DFT results

Crystal, Space group, System, Theory, Remark, Result
Zr6IrSn2, "P-62m, no. 189", "point defect Bi_Sn, 1 in every 6 substituted", r²SCAN, -, density of states within about 0.4 eV of the Fermi level 0.911 states/eV per atom
YbNi2AsP, "Fmm2, no. 42", -, HSE, -, density of states within about 0.4 eV of the Fermi level 0.357 states/eV per atom; energy of mixing from YbNi2P2 and YbNi2As2 in the I4/mmm structure 10.40 meV/atom
TaNi9Si2, "P4/mmm, no. 123", "neutral point defect V_Ni (site 2 of 4), 48-atom simulation cell", GGA-PBEsol, -, density of states within about 0.4 eV of the Fermi level 0.453 states/eV per atom
TiIr2Al8, "Immm, no. 71", "point defect Au_Ir, 1 in every 6 substituted", HSE, -, density of states within about 0.4 eV of the Fermi level 0.183 states/eV per atom
Fe2Ni7, "P-62m, no. 189", "point defect Co_Fe, 1 in every 6 substituted", r²SCAN, -, density of states within about 0.4 eV of the Fermi level 0.873 states/eV per atom; spin polarisation near the Fermi level -66.78 %; net spin moment of the cell 29.91 μB; largest spin moment on one atom 2.977 μB
Y4AsP2, "P2_1/m, no. 11", "neutral point defect P_As, 28-atom simulation cell", r²SCAN, -, density of states within about 0.4 eV of the Fermi level 0.545 states/eV per atom
KTlTe5, "Cm, no. 8", -, TM, -, density of states within about 0.4 eV of the Fermi level 0.165 states/eV per atom
theta-tantalum mononitride, "P-6m2, no. 187", "point defect Lu_Ta, 1 in every 18 substituted", HSE, -, density of states within about 0.4 eV of the Fermi level 0.208 states/eV per atom
TiPt3Te8, "P-3m1, no. 164", -, rVV10, -, density of states within about 0.4 eV of the Fermi level 0.549 states/eV per atom
MgTi4S8, R-3m, -, GFN1-xTB (tight binding), doubtful: it relaxed to a cell whose proportions differ from the given one's by over 8%, density of states within about 0.4 eV of the Fermi level 1.944 states/eV per atom
Cu2C3S3, "P-1, no. 2", "point defect Ru_Cu (site 2 of 3), 12.5% Ru-doped", HSEsol, -, density of states within about 0.4 eV of the Fermi level 0.180 states/eV per atom
Mg2Au9, "P-1, no. 2", "neutral point defect V_Au (site 2 of 5), 33-atom simulation cell", r2SCAN+SOC, -, density of states within about 0.4 eV of the Fermi level 0.271 states/eV per atom
Pd2InO4, "C2/c, no. 15", "point defect Ga_In, 1 in every 4 substituted", GGA-PBEsol, -, density of states within about 0.4 eV of the Fermi level 0.339 states/eV per atom
Ir2Co5, "R-3m, no. 166", "point defect Rh_Co (site 2 of 3), 5% Rh-doped", r²SCAN, -, density of states within about 0.4 eV of the Fermi level 0.938 states/eV per atom; spin polarisation near the Fermi level -58.83 %; net spin moment of the cell 41.26 μB; largest spin moment on one atom 2.008 μB
LaAg4Zn, "F-43m, no. 216", -, vdW-DF3-opt2, -, density of states within about 0.4 eV of the Fermi level 0.456 states/eV per atom
CaPt3B, "P-6m2, no. 187", "neutral point defect H_i, 30-atom simulation cell", HSE, -, density of states within about 0.4 eV of the Fermi level 0.168 states/eV per atom
Sc4PdZnAl2, "R-3m, no. 166", -, HSEsol, -, density of states within about 0.4 eV of the Fermi level 0.425 states/eV per atom
Sr2Rh4Sn3Sb, P-4m2, -, r2SCAN+SOC, -, density of states within about 0.4 eV of the Fermi level 0.531 states/eV per atom
WVS3Te, P3m1, "P substituting for S (site 5 of 6), 1 in 18", rVV10, -, density of states within about 0.4 eV of the Fermi level 0.355 states/eV per atom; spin polarisation near the Fermi level -13.85 %; net spin moment of the cell 2.483 μB; largest spin moment on one atom 0.701 μB
NbSi4C5, I-4m2, "neutral Si vacancy (site 2 of 2), 50-atom cell", HISS, -, density of states within about 0.4 eV of the Fermi level 0.166 states/eV per atom
Y6Ge2As3Se, P-1, -, r²SCAN, -, density of states within about 0.4 eV of the Fermi level 0.332 states/eV per atom
AgCu3Al12, "Fmmm, no. 69", "point defect Mn_Cu (next to 4 Ag and 8 Al), 1 in every 6 substituted", r2SCAN+rVV10, -, density of states within about 0.4 eV of the Fermi level 0.312 states/eV per atom; spin polarisation near the Fermi level -9.63 %; net spin moment of the cell 3.451 μB; largest spin moment on one atom 3.511 μB
Y4Hf4Zn7Cd, I4/mmm, close pair, HSE, -, density of states within about 0.4 eV of the Fermi level 0.475 states/eV per atom
V5Mo4, "I4/mmm, no. 139", "neutral point defect N_i, 27-atom simulation cell", GGA-PBEsol, -, density of states within about 0.4 eV of the Fermi level 0.753 states/eV per atom
PtIn2, Fm-3m, "Cu substituting for In, 1 in 16", r²SCAN, -, density of states within about 0.4 eV of the Fermi level 0.380 states/eV per atom
Zr2Nb2C3, "R-3m, no. 166", "neutral point defect V_C (next to 6 Nb), 28-atom simulation cell", vdW-DF3-opt2, -, density of states within about 0.4 eV of the Fermi level 0.476 states/eV per atom
RhCoNi4Al6, "Pmm2, no. 25", -, HSE12s, -, density of states within about 0.4 eV of the Fermi level 0.176 states/eV per atom; spin polarisation near the Fermi level 21.91 %; largest spin moment on one atom 1.642 μB
SrMgPdGe2, "I-4m2, no. 119", "point defect Cd_Pd, 1 in every 5 substituted", GGA-PBEsol, -, density of states within about 0.4 eV of the Fermi level 0.285 states/eV per atom
ZrNiSi, Imm2, -, HSE, -, density of states within about 0.4 eV of the Fermi level 0.438 states/eV per atom
americium oxybromide (AmOBr), "P4/nmm, no. 129", "neutral point defect V_Am, 24-atom simulation cell", r²SCAN, doubtful, density of states within about 0.4 eV of the Fermi level 0.742 states/eV per atom; spin polarisation near the Fermi level 100 %
ordered FeGa0.5Al0.5, "Fm-3m, no. 225", "neutral point defect V_Fe, 32-atom simulation cell", HSE, "doubtful: the run may have ended in a false, metastable or unconverged electronic or spin state", density of states within about 0.4 eV of the Fermi level 0.286 states/eV per atom; spin polarisation near the Fermi level -25.62 %; net spin moment of the cell 34.54 μB; largest spin moment on one atom 3.079 μB
PdNiGe, "P4/nmm, no. 129", -, DFT-LDA, -, density of states within about 0.4 eV of the Fermi level 0.230 states/eV per atom